Simulation summary

Formula	Symmetry	Functional	Result
PbMn2F6	P-31m	HSE	net spin moment 1.11 μ_B/atom
Sr2AsBr	R-3m	r²SCAN	θD from the mean sound velocity 221.3 K